Computed values

am-InGaZnO4 with a surface OH concentration of 6.9 per nm², surface Ga atom (bonded to 4 O, and to O of the adsorbate; 1.1 Å below the adsorbate-free surface's top heavy atom) beside the adsorbed product of the step O-WF5* + H2O → O-WF4(OH)* + HF (earlier: WF6 binds at O-H and loses F as HF), adsorbate coverage of 0.86 per nm² by r2SCAN ΔSCF on r2SCAN+rVV10 geometries (remark: its lab check passed, but had no case like this; one small patch, and a learned potential made the glass; the surface is metastable, as it has a lower form; its calibration, in a metal, may not carry over; the product may have lower forms) → Ga 2p3/2 core ionization energy (relative to the vacuum level of the surface with no adsorbate, calibrated using one experimental peak) 1122.34 eV